Calculated properties

According to DFT-PBEsol, KAgGa2S4 (I-42m) has an average electron effective mass of 0.19 m₀.